Simulation summary

According to HSE06-D3(BJ) on r2SCAN+rVV10 geometries, one HCl molecule on free-standing monolayer h-BN with a four-atom hole (one N and its three neighbours) whose 6 rim atoms are replaced by O (in its physisorption well) has a calculated Γ-point energy gap E_g in a supercell with 68 sheet atoms of 5.89 eV.